Calculated properties

When substitutional Sb on the Se site in 2H-TaSe2 (on 1 of 16 sublattice sites) is calculated with MACE-MPA-0 (machine-learned potential) (remark: doubtful: it includes the strain energy of another functional's geometry), the substitution energy is 1.60 eV.
When substitutional Pt on the Zn site in gahnite (ZnAl2O4) (on 1 of 4 sublattice sites) is calculated with hybrid DFT (HSE06), the substitution energy is 6.12 eV.
When substitutional Ga on the Ge site (site 1 of 3) in MgLa2Ir3Ge4 (space group C222, No. 21) (on 1 of 12 sublattice sites) is calculated with SevenNet-0 (machine-learned potential), the substitution energy is 0.13 eV.
We ran hybrid DFT (HSE06) on substitutional P on the N site in Ti3FeN (space group Cmcm, No. 63) (on 1 of 6 sublattice sites) and found that its substitution energy is 3.03 eV.
We ran DFT (r2SCAN) on substitutional Si on the P site (8-fold site) in α-WP2 (on 1 of 24 sublattice sites) and found that its substitution energy is 0.19 eV.
When substitutional Se on the P site in chalcopyrite CdGeP2 (on 1 of 16 sublattice sites) is calculated with PET-OMat-S (machine-learned potential), the substitution energy is -0.11 eV.
We ran DFT (r2SCAN) on substitutional Si on the Ge site in HfGe (space group Fm-3m, No. 225) (on 1 of 16 sublattice sites) and found that its substitution energy is 0.17 eV.
When substitutional Hf on the Nb site (next to 12 Co, 1 Nb and 3 W) in TaNb2WCo8 (space group P3m1, No. 156) (on 1 of 6 sublattice sites) is calculated with DFT (r2SCAN), the substitution energy is -0.37 eV.